{"formula": "GaKSe2(110) surface", "sg": "I4/mcm, #140", "xc": "r2SCAN+rVV10", "remark": "may be polar", "surface energy per unit area [J m-2]": 1.10}
{"formula": "NbTaTi3C4N(10-3) surface", "sg": "Cm, #8", "xc": "r2SCAN", "surface energy per unit area [J m-2]": 1.70}